According to rev-vdW-DF2, a freestanding sheet of 12H-CdI2 (space group P-3m1) (3 layers thick) has a cleaving energy of 0.23 J/m².
According to rVV10, a sheet of PdCo2Ta4Se12 (space group C2/m) (2 layers) has a cleaving energy of 0.47 J/m².
According to DFT (LDA), a sheet of Li2HOCl (space group P4mm) (3 layers) has a cleaving energy of 1.76 J/m².
According to PET-OMAD-S+D3(BJ) (machine-learned potential), a freestanding sheet of In2S3 (space group Cm) (2 layers thick) has a cleaving energy of 0.54 J/m².